Computed values

trigonal BeCd5Te6 (space group P3m1, #156) | MS0 | computed min. direct gap: 1.109 eV